First-principles data

SrInGaS4 (I222)
functional: PBEsol+D3(BJ)
mixing energy relative to SrIn<sub>2</sub>S<sub>4</sub> and SrGa<sub>2</sub>S<sub>4</sub> in the I422 structure: 2.727 meV per atom